When monoclinic Au$_2$Ga$_5$Mg$_{12}$ (space group C2/m, monoclinic) is calculated with r²SCAN, the mean atomic volume is 19.8 Å³/atom.

When monoclinic Br$_3$LaNPu (space group C2/m, monoclinic) is calculated with r2SCAN+rVV10, the largest spin magnetic moment in an atom-centered sphere is 4.18 Bohr magnetons.